Calculated properties

| compound | system | functional | remark | Eel(reactant complex) − Eel(separated reactants) [kJ mol⁻¹] | electronic energy of the first transition state (Si-F bond formation) relative to the separated reactants [kJ mol⁻¹] | electronic energy change from the separated reactants to the first intermediate (adduct) [kJ mol⁻¹] | electronic energy of the second transition state relative to the separated reactants (Si-O forms and H transfer) [kJ/mol] | electronic energy of the second reaction intermediate (adduct) measured from the reactants at infinite separation [kJ mol⁻¹] | electronic energy of the silicon–nitrogen bond cleavage transition state (TS3) referenced to the infinitely separated reactants [kJ mol⁻¹] |
|---|---|---|---|---|---|---|---|---|---|
| aqueous reaction SiF3-NHSiH3 + F⁻ (Si–N cleavage, SiN_x cluster model) | 1 further explicit water, etchant at 1 mol/L, associative path | ωB97M-V/SMD//B3LYP-D4 | this method missed its lab check; with so few waters the separated reactants lie too high, so the etchant seems too reactive | -36.4 | -33.1 | -124.5 | -58.4 | -152.0 | -121.8 |